DFT results

Calculations on a vanadium dopant on a Mo site (site 2 of 2) in δ-MoN (P6₃mc) (1 in every 16 substituted) with GGA-PBEsol yield a substitution energy of -1.24 eV. Calculations on the Sn_In defect in AuInSb₂ (R3m) (1 in every 7 substituted) with DFT-LDA (remark: doubtful: it includes the strain energy of another functional's geometry) yield a substitution energy of -0.32 eV. Calculations on the P_N defect in TaN (P6₃/mmc) (1 in every 18 substituted) with GGA-PBEsol (remark: doubtful: it includes the strain energy of another functional's geometry) yield a substitution energy of 4.13 eV. With PET-MAD-S 1.6+D3(BJ) (machine-learned potential), we obtain for the Ge_As defect (next to 4 Al) in Al₂GaPAs₂ (P3m1) (1 in every 8 substituted) a substitution energy of 2.09 eV.